Computed values

## alpha-Al2O3, As_{Al} defect, charge -3, spin 1/2, about C1 symmetry, nucleus: Al with 6 O at 1.83 to 1.98 Å, 4.56 Å from the atom with the most spin
r²SCAN on HSE06 geometries results
remark: this charge is never the stable one
quadrupole coupling constant CQ(²⁷Al): -2.98 MHz
local spin population from Voronoi analysis: 0.006 electrons

## wurtzite AlN [#186], Cl_{N} defect, charge -1, spin 1/2, about Cs symmetry, nucleus: Al with 4 N at 1.83 to 1.90 Å, 5.22 Å from the atom with the most spin, mean of 4 alike
DD-PBE0 on HSE06 geometries results
quadrupole coupling constant CQ(²⁷Al): -3.75 MHz
local spin population from Voronoi analysis: 0.005 electrons

## InGaZnO4 [P2/m], Al on Zn's site next to interstitial O, Ga and Zn ordered in rows, charge 0, spin 1/2, about C1 symmetry, nucleus: Al with 5 O at 1.79 to 1.87 Å, part of the defect, 1.79 Å from the atom with the most spin
PBEsol on HSE06 geometries results
remark: this charge is never the stable one
quadrupole coupling constant CQ(²⁷Al): 9.40 MHz
local spin population from Voronoi analysis: -0.005 electrons

## beta-Si3N4, H_{i}-Al_{Si} pair, charge -1, spin 1/2, about Cs symmetry, nucleus: Al with 4 N at 1.83 to 1.84 Å, part of the defect, 2.59 Å from the atom with the most spin
r²SCAN on HSE06 geometries results
remark: this charge is never the stable one
quadrupole coupling constant CQ(²⁷Al): 2.60 MHz
local spin population from Voronoi analysis: -0.002 electrons

## alpha-quartz SiO2 [P3221], Al on Si's site next to C on Si's site, charge 0, spin 1/2, about C1 symmetry, nucleus: Al with 4 O at 1.70 to 1.84 Å, part of the defect, 3.62 Å from the atom with the most spin
DD-PBE0 on HSE06 geometries results
quadrupole coupling constant CQ(²⁷Al): 13.3 MHz
local spin population from Voronoi analysis: 0.000 electrons